| compound | symmetry | system | functional | remark | isotropic ¹H hyperfine coupling a [MHz] | axial ¹H hyperfine coupling b (A∥ = a + 2b) [MHz] | net spin on the atom (in its Voronoi cell) [electrons] |
|---|---|---|---|---|---|---|---|
| ordered Hf0.5Zr0.5O2 | Pc, #7 | (La_{Hf} + H_{i}) complex, polar orthorhombic phase, Hf and Zr in alternate (001) planes, charge +1, spin 1/2, about C1 symmetry, nucleus: H with 1 O at 0.98 Å, 1 Zr at 2.41 Å, 1 Hf at 2.47 Å and 1 La at 2.92 Å, part of the defect, 5.01 Å from the atom with the most spin | r²SCAN on HSE06 geometries | a lower, rearranged state exists | 0.02 | 0.45 | 0.000 |